DFT results

| Formula | Case | Method | Remark | Shift in adsorption energy vs. the clean surface (positive if weaker) [eV] |
|---|---|---|---|---|
| Al(CH3)3 adsorbed on the Ru(10-15) surface with 1.8 preadsorbed acetylacetonate ligands per nm² | 1.69 nm² cell, acac: acetylacetonate | RPBE//rev-vdW-DF2 | the same calculation in rev-vdW-DF2 missed its lab check on clean surfaces; an adsorbed state may be short-lived; it may split as it lands; the clean surface's cell may differ in width | 0.37 |
| dmap adsorbed on Al/Ni-terminated NiAl(110) precovered with 2.4 dmap per nm² | 1.64 nm² cell, dmap: 1-dimethylamino-2-propoxide | optB88-vdW//rev-vdW-DF2 | the same calculation in rev-vdW-DF2 missed its lab check on clean surfaces; the layer rearranges into a higher form than its reference, and a lower one may exist; the layer has a lower arrangement that the search missed; the clean surface's cell may differ in width | 1.00 |
| Al(CH3)3 adsorbed on Al-terminated θ-CuAl2(001) precovered with 1.1 iPr-amd per nm² | 1.83 nm² cell, iPr-amd: N,N'-diisopropylacetamidinate | optB88-vdW//rev-vdW-DF2 | the same calculation in rev-vdW-DF2 missed its lab check on clean surfaces; the clean surface's cell may differ in width | -0.06 |
| adsorbed AlH(CH3) on the Al/Sc-terminated (111) surface of Al3Sc at a cyclopentadienyl precoverage of 3.0 nm⁻² | slab cell with a surface area of 2.03 nm² | RPBE//rev-vdW-DF2 | the same calculation in rev-vdW-DF2 missed its lab check on clean surfaces; the surface itself rearranges; an adsorbed state may be short-lived; may include a further rebuilding of the surface; the clean surface's cell may differ in width | 0.38 |